Calculated properties

According to r2SCAN, 1T-PdSe2 (shear strain of +3.6% between the [0001] and [1-100] directions) has a mean nearest-neighbour (NN) spacing of 2.527 Å, a distance from palladium to the closest atom in its first coordination shell of 2.527 Å and a d_max from Pd to its first coordination shell of 2.528 Å. At the r²SCAN+rVV10 level, BaMg3O4 (Cmmm) shows a mh* (harmonic average over directions) of 1.052 mₑ.